Q: What does ωB97M-V/SMD//B3LYP-D4 give for the aqueous cleavage of the Si-O bond of SiF2-O in the ring SiF2O(SiH2O)4 (a cluster model of SiO2) by F⁻ (3 extra explicit H2O, [etchant] = 1 M, associative pathway) (remark: this method missed its lab check)?
A: The ΔG_RC relative to isolated reactants (T = 25 °C) is 22.8 kJ/mol, the ΔG(INT1, adduct) at 25 °C relative to separated reactants is -16.1 kJ/mol, the Gibbs free energy change ΔG on going from the separated reactants to the second TS (Si–O bond formation) at 25 °C is 1.6 kJ/mol, the relative Gibbs energy of the adduct INT2 (25 °C, separated reactants as zero) is -7.3 kJ/mol, the ΔG(TS3, 3 H transfers) vs. separated reactants at 25 °C is 31.7 kJ/mol and the G_rel of the 3rd intermediate (adduct, T = 25 °C, zero at isolated reactants) is 19.0 kJ/mol.

Task: estimate the DFT-PBEsol result for h-BN-like GaN with 12.5% Ti and 4.17% compensating vacancies on the cation sublattice, constrained to be planar (0 GPa, Ga40Ti6N48 quasirandom supercell, single configuration) (remark: not checked against measurements).
Answer: total energy relative to the wurtzite structure 315.6 meV per formula unit

Task: estimate the LC-ωPBE-D3(BJ)/SMD//B3LYP-D4 with no outer waters and a literature proton hydration energy result for the acid ionization [Ta(C2O4)(OH)3(H2O)](aq) ⇌ H⁺(aq) + [Ta(C2O4)(OH)4]⁻(aq) (ligand, in any protonation state: oxalate) (remark: the same calculation in ωB97M-V/SMD missed its lab check; the method's mean absolute error on like measurements is 4.1 log units).
Answer: pK_a at 25 °C 2.0

Q: What does r2SCAN-D4//PBE0-D3(BJ) give for the gas-phase reaction BH2Me → BHMe + H (remark: not checked against measurements)?
A: The BDE at 298 K is 415.0 kJ/mol.

Q: What does r2SCAN+rVV10 give for a vacuum-separated Hf0.5Zr0.5O2 (100) slab containing 4 cation planes and constructed from the non-centrosymmetric orthorhombic structure (space group Pca2_1) (polar along c, alternating Hf/Zr cation planes, lateral lattice relaxed (areas as cut), bare surfaces named after the polarization direction as cut) (remark: not checked against measurements; the film left that phase as it relaxed, and what it became depends on the search)?
A: The surface excess energy per unit area relative to the parent crystal, averaged over both sides is 1.338 J/m², the ΔE vs. bulk monoclinic (P21/c) is 571.1 meV per cation and the vacuum-level shift on going from the negatively to the positively polarised face is 0.01 eV.

Q: What does r2SCAN with semicore states give for an O atom (bonded to 1 In, 1 Ga and 1 Zn at 1.80 to 2.19 Å) in amorphous phase of In-Ga-Zn-O with 5:1:3 cation stoichiometry (defect-free quenched configuration #1) (remark: such values missed their lab check; a learned potential made the glass)?
A: The ¹⁷O NMR quadrupolar coupling parameter C_Q is 5.08 MHz.

Q: What does r2SCAN+rVV10 give for RuO4 adsorbed on a full inhibitor layer of ethanol (bound by EtOH → C2H5O* + ½ H2; 6.7 per nm²), less one molecule per cell, on bare TiN(100) (1.78 nm² cell) (remark: not checked against measurements)?
A: The molecular ΔE_ads (negative for binding) is -6.67 eV.

Q: What does DFT-HSE06 give for Heusler AlTiCu2 (r2SCAN-relaxed structure)?
A: The ballistic conductance per unit area across the (001) plane is 0.602 ×10¹⁵ S/m², the ballistic conductance per unit area across the (110) plane is 0.643 ×10¹⁵ S/m² and the ballistic conductance per unit area across the (111) plane is 0.688 ×10¹⁵ S/m².

Task: estimate the r2SCAN on HSE06 geometries result for substitutional gold next to hydrogen at an interstitial site in elemental silicon-I (charge +1, spin 1/2, about C1 symmetry, nucleus: Si with 4 Si at 2.35 to 2.36 Å, 3.8 Å from the atom with the most spin) (remark: the isotropic part lacks core polarization).
Answer: ²⁹Si a_iso -20.5 MHz and ²⁹Si anisotropic HFCC A_aniso (A∥ = A_iso + 2A_aniso) -4.62 MHz

Q: What does DFT-PBEsol give for the band of the rock of NH2 bonded to Si (one mode per cell) at the reacting site after the step N-MoCl4* + NH3 → N-MoCl3(NH2)* + HCl (earlier: MoCl5 binds at N-H and loses Cl as HCl; one surface proton had also moved) on NH2/NH-terminated β-Si3N4(0001) (6.0 NH2 nm⁻², 6.0 NH nm⁻²) (1.5 nm² surface cell) (remark: such values missed their lab check in r2SCAN+rVV10; the product may have lower forms; less sure, as it couples to atoms that were held)?
A: The harmonic vibrational frequency is 854 cm⁻¹.

Q: What does PBEsol ΔSCF on r2SCAN+rVV10 geometries give for an F atom (in F5Mo; bonded to Mo) of the adsorbed product of the step MoF6 → MoF5* + F* on adsorbate-free Co (0001) facet (at a coverage of 1.19/nm²) (remark: its lab check passed, but had no case like this; the product may have lower forms)?
A: The F 1s core-electron binding energy (CEBE) from E_F on a scale anchored to one measured line is 683.42 eV.

Task: estimate the DFT-r2SCAN result for an O atom (bonded to 1 In, 1 Ga and 2 Zn at 1.86 to 2.29 Å) in InGaZnO4 in a low-density amorphous state at 5.53 g/cm³ (defect-free quenched configuration #5) (remark: such values missed their lab check; a learned potential made the glass).
Answer: ¹⁷O NMR quadrupolar coupling parameter C_Q -3.15 MHz and quadrupolar asymmetry 0.65

Task: estimate the rev-vdW-DF2 with spin-orbit coupling result for an anti-aligned HfS2 bilayer with a lateral offset midway between those of AbC AcB and AbC BaC stacking (stacking read from the bottom up, capitals denote anions, electrostatically doped in a symmetric double-gate geometry, carrier temperature 300 K, ions clamped) (remark: not checked against measurements).
Answer: electronic free energy relative to AbC AcB stacking with 3×10¹³ holes per cm² 11.51 meV per unit cell, electronic free energy relative to AbC AcB stacking with 1×10¹³ holes per cm² 11.73 meV per unit cell, electronic free energy relative to AbC AcB stacking with 0.3×10¹³ holes per cm² 11.76 meV per unit cell, electronic free energy relative to AbC AcB stacking with no carriers 11.76 meV per unit cell, electronic free energy relative to AbC AcB stacking with 0.3×10¹³ electrons per cm² 11.77 meV per unit cell and electronic free energy relative to AbC AcB stacking with 1×10¹³ electrons per cm² 11.76 meV per unit cell

Task: estimate the DFT-r2SCAN result for interstitial N at the coincidence interface of RuAl(110) with Ti-terminated TiN(111) (one solute atom per 1.64 nm², matched at 13:21 surface cells, rotated by 11.3°, TiN strained by 1.7% and -1.2%) (remark: this method missed its lab check; an idealized interface, with no sites tried inside the TiN; the conductor would break within itself first).
Answer: change in Griffith work of interfacial separation per solute atom (Rice-Wang, negative if embrittling), solute on the TiN fracture surface -0.77 eV and ΔW_sep/A, solute on the TiN fracture surface -0.08 J/m²

Q: What does HSE06 on r2SCAN+rVV10 geometries give for monolayer SnSe in the SnS structure (at +4% strain along the armchair axis with the other axis held, uniform polarization reversal at fixed lattice) (remark: not checked against measurements; not at this method's own saddle)?
A: The E_barrier (polarization switching) is 120.76 meV per 4-atom cell.

Task: estimate the r2SCAN+rVV10 result for the band of the N-H stretch of NH2 bonded to Hf and Si (the higher in wavenumber of 2 such; one mode per cell) at the reacting site after the step N-H* + HfCl4 → N-HfCl3* + HCl on α-cristobalite SiO2(101) with a surface NH2 density of 4.9 nm⁻² (1.6 nm² surface cell) (remark: such values missed their lab check in r2SCAN+rVV10; one of several forms of this termination; the product may have lower forms).
Answer: harmonic vibrational frequency 3520 cm⁻¹, ν_anh (Morse estimate) 3364 cm⁻¹ and harmonic band position after H → D exchange 2584 cm⁻¹

Q: What does DD-r2SCAN give for ruthenium at an interstitial site in alpha-aluminum(III) oxide in R-3c (total magnetization (μB): 1 for q = +1, 2 for q = 0) (remark: the spin is unsure; such values missed their lab check)?
A: The vertical emission energy for radiative capture of an electron by the defect in charge state +1 is 1.18 eV, the vertical electron photoionization energy of the defect in charge state 0 is 4.59 eV, the E_em for hole capture at q = 0 (vertical, if radiative) is 5.56 eV and the optical ionization energy (vertical) for hole detrapping from charge +1 is 8.97 eV.

Q: What does LAK on r2SCAN geometries give for an O atom (bonded to 4 In; 3.06 Å from the defect) at an O vacancy (charge 0; the missing O was bonded to 4 In; nearest metals In at 1.9 Å, In at 2.1 Å, In at 2.3 Å, In at 2.3 Å and In at 3.4 Å) in amorphous phase of In-Ga-Zn-O with 10:1:1 cation stoichiometry (remark: such values missed their lab check; a learned potential made the glass)?
A: The ¹⁷O NMR quadrupolar coupling parameter C_Q is 1.99 MHz.

Q: What does DFT-HSE06 give for amorphous indium zinc oxide (1:1 In:Zn) with one O replaced by F (O site originally coordinated by Zn (1.93 Å) and three In (2.11, 2.13 and 2.62 Å)) (remark: a learned potential made the glass; not checked against measurements; one site in one model)?
A: The ΔE_rxn of O vacancy filling (½F2 reference, charge 0 → +1, E_F = E_C, negative when favored) is -4.30 eV and the ΔE_rxn of O vacancy filling (½F2 reference, charge +2 → +1, E_F = E_C, negative when favored) is -4.28 eV.

Q: What does LAK on r2SCAN geometries give for a Ga atom (bonded to 5 O; to 4 O without the defect; 3.38 Å from the defect) at an O vacancy holding one H (charge -1; as H on metal; the missing O was bonded to 2 In and 2 Zn; nearest metals Zn at 1.5 Å, Zn at 2.1 Å, In at 2.5 Å, In at 2.5 Å and In at 2.9 Å) in amorphous phase of In-Ga-Zn-O with 2:1:1 cation stoichiometry (remark: such values missed their lab check; a learned potential made the glass; it may ionize in a larger cell; metals trap two of the electrons, and in HSE06 such forms are almost never as stable as charge +1; includes a lasting rearrangement of the glass; the sign means little, as η is near 1)?
A: The ⁷¹Ga quadrupolar coupling constant C_Q is -16.4 MHz.

Q: What does transition-state theory on ωB97M-V//r2SCAN+rVV10 give for the reaction HfCl4 → HfCl3* + Cl* at a full inhibitor layer of (dimethylamino)trimethylsilane (bound by SiMe3(NMe2) + H* → SiC3H9* + C2H7N; 2.5 per nm²), less one molecule per cell, on amorphous HfO2 with 6.7 OH per 100 Å² of surface (10 Pa gas pressure, 1.19 nm² cell) (remark: not checked against measurements; an unconfirmed saddle; in the adsorbed product the ligand only bridges to the surface; one patch of a glass that a learned potential made; with estimated vibrations)?
A: The log10 of the back-reaction rate constant in s⁻¹ at 250 °C is 4.9.

Task: estimate the r2SCAN+rVV10 result for one Kr atom in vitreous AlN (bottleneck geometry for a single cell: centre to nearest atom of the empty glass 0.85 Å, shortest guest–glass separation Kr···N 2.60 Å) (remark: a learned potential made the glass; bonds of the glass change; the gas only turns or shifts at the saddle; a lower path may be missing).
Answer: diffusion jump length λ 0.3 Å, greatest start-to-end displacement of an atom of the glass matrix in the activated hop 0.7 Å, single-hop migration barrier from the shallower site (coarser settings) 0.02 eV and diffusion barrier of that individual hop from its more stable site, with coarser settings 0.16 eV

Q: What does r2SCAN+rVV10//rev-vdW-DF2 give for CH3CH(OH)CH2NCH2 adsorbed at the Ni-terminated (100) face of δ-Ni2Si, with axes b < a < c (remark: the same calculation in rev-vdW-DF2 missed its lab check)?
A: The adsorption energy E_ads (negative = bound) is -2.18 eV and the formation energy referenced to gas-phase CH4, NH3, H2O and H2 is 3.43 eV.

Q: What does scalar-relativistic r2SCAN give for a pair of neutral Cu and I atoms in vacuum (most stable electronic state found within the spin-unrestricted approach)?
A: The expectation value of S² at a separation of 0.7 Å is 0.55, the expectation value of S² at a separation of 0.8 Å is 0.00, the expectation value of S² at a separation of 0.9 Å is 0.00, the expectation value of S² at a separation of 1 Å is 0.00, the expectation value of S² at a separation of 1.1 Å is 0.00 and the expectation value of S² at a separation of 1.2 Å is 0.00.